DFT results

Task: estimate the r2SCAN+rVV10 result for glassy indium-selenium (8 at.% In and 92 at.% Se) (remark: a learned potential made the glass).
Answer: mass density (ρ) 4.476 g cm⁻³, Young's modulus (Y) 14.7 GPa, mean coordination 2.31, average bond length 2.460 Å and energy of formation from the elements -0.0262 eV/atom

Task: estimate the a learned potential result for glassy Si31.4Y3.9O57N7.8.
Answer: mass density (ρ) 2.631 g cm⁻³, number of atoms per unit volume 70.53 atoms/nm³ and mean cation co-ordination number 4.219

Task: estimate the DFT (r2SCAN) result for amorphous Fe55B34Zr11 (remark: a learned potential made the glass).
Answer: mass density (ρ) 6.905 g cm⁻³, mean coordination 11.5, average bond length 2.465 Å and energy of formation from the elements -0.119 eV/atom

Task: estimate the r2SCAN+rVV10 result for glassy W12.6Pb6.9Te11.9O68.6 (remark: a learned potential made the glass).
Answer: mass density (ρ) 6.542 g cm⁻³, Young's modulus (Y) 39.5 GPa, mean number of nearest neighbours around a cation 5.01, average bond length 2.092 Å and energy of formation from the elements -1.74 eV/atom

Task: estimate the r2SCAN+rVV10 result for amorphous Sn70Si21Ga9 oxide (remark: a learned potential made the glass).
Answer: mass density (ρ) 5.411 g cm⁻³, Young's modulus (Y) 99.9 GPa, mean number of nearest neighbours around a cation 5.25, average bond length 1.980 Å and energy of formation from the elements -1.97 eV/atom

Task: estimate the r2SCAN+rVV10 result for amorphous Al44Hf24La21Y11 oxynitride with 30% N (remark: a learned potential made the glass).
Answer: mass density (ρ) 5.839 g cm⁻³, Young's modulus (Y) 114 GPa, mean number of nearest neighbours around a cation 5.22, average bond length 2.148 Å and energy of formation from the elements -2.87 eV/atom

Q: What does r2SCAN+rVV10 give for glassy germanium-arsenic-tellurium (33 at.% Ge, 9 at.% As and 58 at.% Te) (remark: a learned potential made the glass)?
A: The mass density (ρ) is 5.400 g cm⁻³, the Young's modulus (Y) is 25.4 GPa, the mean coordination is 2.78, the average bond length is 2.661 Å and the energy of formation from the elements is 0.0629 eV/atom.

Task: estimate the r2SCAN+rVV10 result for glassy Hf27.1Al8.1O61.5N3.2 (remark: a learned potential made the glass).
Answer: mass density (ρ) 8.510 g cm⁻³, Young's modulus (Y) 163 GPa, mean number of nearest neighbours around a cation 5.96, average bond length 2.062 Å and energy of formation from the elements -3.51 eV/atom

Q: What does r2SCAN+rVV10 give for glassy Ge3Sb4Te3 (remark: a learned potential made the glass)?
A: The mass density (ρ) is 5.830 g cm⁻³, the Young's modulus (Y) is 33.3 GPa, the mean coordination is 3.09, the average bond length is 2.749 Å and the energy of formation from the elements is 0.0975 eV/atom.

Task: estimate the DFT (r2SCAN) result for melt-quenched amorphous cobalt-niobium-hafnium (68 at.% Co, 18 at.% Nb and 14 at.% Hf) (remark: a learned potential made the glass).
Answer: mass density (ρ) 10.10 g cm⁻³, mean coordination 12.4, average bond length 2.678 Å and energy of formation from the elements -0.0144 eV/atom

Q: What does r2SCAN+rVV10 give for amorphous Hf52Ta48 oxide (remark: a learned potential made the glass)?
A: The mass density (ρ) is 8.724 g cm⁻³, the Young's modulus (Y) is 132 GPa, the mean number of nearest neighbours around a cation is 6.18, the average bond length is 2.053 Å and the energy of formation from the elements is -3.37 eV/atom.

Task: estimate the r2SCAN+rVV10 result for amorphous Al44Ta31Hf25 oxide (remark: a learned potential made the glass).
Answer: mass density (ρ) 6.682 g cm⁻³, Young's modulus (Y) 135 GPa, mean number of nearest neighbours around a cation 5.44, average bond length 1.954 Å and energy of formation from the elements -3.27 eV/atom

Task: estimate the DFT (r2SCAN) result for melt-quenched amorphous nickel-cobalt-zirconium (54 at.% Ni, 27 at.% Co and 19 at.% Zr) (remark: a learned potential made the glass).
Answer: mass density (ρ) 8.469 g cm⁻³, mean coordination 12.1, average bond length 2.611 Å and energy of formation from the elements -0.141 eV/atom

Task: estimate the DFT (r2SCAN) result for melt-quenched amorphous iron-tantalum-boron (76 at.% Fe, 5 at.% Ta and 19 at.% B) (remark: a learned potential made the glass).
Answer: mass density (ρ) 8.171 g cm⁻³, mean coordination 12.3, average bond length 2.496 Å and energy of formation from the elements 0.0166 eV/atom

Q: What does r2SCAN+rVV10 give for glassy Si26.3Ca14.8O41.8N17.1 (remark: a learned potential made the glass)?
A: The mass density (ρ) is 2.800 g cm⁻³, the Young's modulus (Y) is 91.1 GPa, the mean number of nearest neighbours around a cation is 4.71, the average bond length is 2.018 Å and the energy of formation from the elements is -2.57 eV/atom.

Task: estimate the r2SCAN+rVV10 result for glassy Hf29.7Al6.5Sr1.9O44N18 (remark: a learned potential made the glass).
Answer: mass density (ρ) 8.722 g cm⁻³, Young's modulus (Y) 148 GPa, mean number of nearest neighbours around a cation 5.89, average bond length 2.124 Å and energy of formation from the elements -3.01 eV/atom

Q: What does r2SCAN+rVV10 give for amorphous Ta62Te38 oxide (remark: a learned potential made the glass)?
A: The mass density (ρ) is 6.670 g cm⁻³, the Young's modulus (Y) is 77.1 GPa, the mean number of nearest neighbours around a cation is 5.03, the average bond length is 1.956 Å and the energy of formation from the elements is -2.36 eV/atom.

Q: What does r2SCAN+rVV10 give for glassy Nb12Al11.3Hf10O66.8 (remark: a learned potential made the glass)?
A: The mass density (ρ) is 5.688 g cm⁻³, the Young's modulus (Y) is 113 GPa, the mean number of nearest neighbours around a cation is 5.55, the average bond length is 1.975 Å and the energy of formation from the elements is -3.21 eV/atom.

Q: What does DFT (r2SCAN) give for glassy Zr5Ni2N3 (remark: a learned potential made the glass)?
A: The mass density (ρ) is 6.925 g cm⁻³, the mean coordination is 10.0, the average bond length is 2.741 Å and the energy of formation from the elements is -1.06 eV/atom.

Q: What does r2SCAN+rVV10 give for glassy Al15.8Hf11.3Lu10.6O62.3 (remark: a learned potential made the glass)?
A: The mass density (ρ) is 7.109 g cm⁻³, the Young's modulus (Y) is 133 GPa, the mean number of nearest neighbours around a cation is 5.48, the average bond length is 2.041 Å and the energy of formation from the elements is -3.54 eV/atom.

Task: estimate the r2SCAN+rVV10 result for glassy Zn30.4Si10Hf3O56.5 (remark: a learned potential made the glass).
Answer: mass density (ρ) 4.923 g cm⁻³, Young's modulus (Y) 86.2 GPa, mean number of nearest neighbours around a cation 4.23, average bond length 1.914 Å and energy of formation from the elements -2.16 eV/atom

Q: What does r2SCAN+rVV10 give for glassy Zn27.4Sn13.3In2.1O57.2 (remark: a learned potential made the glass)?
A: The mass density (ρ) is 6.102 g cm⁻³, the Young's modulus (Y) is 112 GPa, the mean number of nearest neighbours around a cation is 4.85, the average bond length is 2.030 Å and the energy of formation from the elements is -1.66 eV/atom.

Task: estimate the r2SCAN+rVV10 result for glassy germanium-antimony-selenium (22 at.% Ge, 6 at.% Sb and 72 at.% Se) (remark: a learned potential made the glass).
Answer: mass density (ρ) 4.307 g cm⁻³, Young's modulus (Y) 14.3 GPa, mean coordination 2.51, average bond length 2.415 Å and energy of formation from the elements -0.153 eV/atom

Q: What does r2SCAN+rVV10 give for amorphous Bi50Zr35Hf15 oxide (remark: a learned potential made the glass)?
A: The mass density (ρ) is 7.705 g cm⁻³, the Young's modulus (Y) is 78.2 GPa, the mean number of nearest neighbours around a cation is 5.76, the average bond length is 2.198 Å and the energy of formation from the elements is -2.59 eV/atom.

Task: estimate the r2SCAN+rVV10 result for Si0.54Al0.46O1.49N0.18 glass (remark: a learned potential made the glass).
Answer: mass density (ρ) 2.689 g cm⁻³, Young's modulus (Y) 112 GPa, mean number of nearest neighbours around a cation 4.15, average bond length 1.721 Å and energy of formation from the elements -2.80 eV/atom

Q: What does r2SCAN+rVV10 give for glassy tin-selenium (5 at.% Sn and 95 at.% Se) (remark: a learned potential made the glass)?
A: The mass density (ρ) is 4.280 g cm⁻³, the Young's modulus (Y) is 12.4 GPa, the mean coordination is 2.12, the average bond length is 2.401 Å and the energy of formation from the elements is 0.0446 eV/atom.

Q: What does r2SCAN+rVV10 give for glassy Si33.8B4.6O35.7N25.9 (remark: a learned potential made the glass)?
A: The mass density (ρ) is 2.496 g cm⁻³, the Young's modulus (Y) is 119 GPa, the mean number of nearest neighbours around a cation is 3.85, the average bond length is 1.655 Å and the energy of formation from the elements is -2.01 eV/atom.

Task: estimate the r2SCAN+rVV10 result for amorphous Si50La34Al16 oxide (remark: a learned potential made the glass).
Answer: mass density (ρ) 3.977 g cm⁻³, Young's modulus (Y) 79.6 GPa, mean number of nearest neighbours around a cation 5.08, average bond length 2.073 Å and energy of formation from the elements -3.32 eV/atom

Q: What does r2SCAN+rVV10 give for glassy Hf25.2La6.3Al3.5O65 (remark: a learned potential made the glass)?
A: The mass density (ρ) is 8.197 g cm⁻³, the Young's modulus (Y) is 128 GPa, the mean number of nearest neighbours around a cation is 6.27, the average bond length is 2.168 Å and the energy of formation from the elements is -3.70 eV/atom.

Q: What does DFT (r2SCAN) give for melt-quenched amorphous iron-silicon-boron (68 at.% Fe, 11 at.% Si and 21 at.% B) (remark: a learned potential made the glass)?
A: The mass density (ρ) is 6.914 g cm⁻³, the mean coordination is 11.9, the average bond length is 2.449 Å and the energy of formation from the elements is -0.0462 eV/atom.

Q: What does r2SCAN+rVV10 give for glassy Zr18.3Hf9.3Y6.9O65.5 (remark: a learned potential made the glass)?
A: The mass density (ρ) is 6.453 g cm⁻³, the Young's modulus (Y) is 125 GPa, the mean number of nearest neighbours around a cation is 6.39, the average bond length is 2.156 Å and the energy of formation from the elements is -3.72 eV/atom.

Q: What does r2SCAN+rVV10 give for glassy Nb5.5Ti3.9Te23O67.6 (remark: a learned potential made the glass)?
A: The mass density (ρ) is 5.144 g cm⁻³, the Young's modulus (Y) is 52.9 GPa, the mean number of nearest neighbours around a cation is 4.45, the average bond length is 1.953 Å and the energy of formation from the elements is -1.69 eV/atom.